Calculated properties

Si dangling bond (backed by two N and one O) with added H near the interface of Si4O5N2 on Si(001), z = 4.1 Å into amorphous Si4O5N2, with z = 0 at interface 1 / hybrid DFT (HSE06) (remark: one site in one model; a lower structure may be missing; not checked against measurements) / binding energy (positive if bound) relative to interstitial H 4.3 Å into the amorphous Si4O5N2 (Fermi level at the VBM of Si) 1.32 eV / binding energy (positive if bound) relative to interstitial H 4.3 Å into the amorphous Si4O5N2 (Fermi level at mid-gap of Si) 1.88 eV / binding energy (positive if bound) relative to interstitial H 4.3 Å into the amorphous Si4O5N2 (Fermi level at the CBM of Si) 1.50 eV